Sn<sub>2</sub>NiCu<sub>2</sub>Au(100) in C2/m, No. 12, d<sub>slab</sub> = 19.5 Å by DFT-r2SCAN → electron work function 4.57 eV
Al<sub>2</sub>GaIn<sub>3</sub>P<sub>6</sub> in Cm, No. 8 by HSE12s → computed bandgap energy 2.13 eV
Mg3Sc6O in R-3m, neutral Sc-on-Mg antisite, 40-atom cell, from the pure elements by MACE-MPA-0 (machine-learned potential) → defect formation energy -0.13 eV
RhCoZnSn in F-43m by DFT-r2SCAN → N(E) within ~0.2 eV of E<sub>F</sub> 0.422 states/eV per atom, Fermi velocity averaged over the Fermi surface 6.531 10⁵ m/s, spin polarization ratio near the Fermi energy 5.60 %, largest on-site spin moment 1.215 μ_B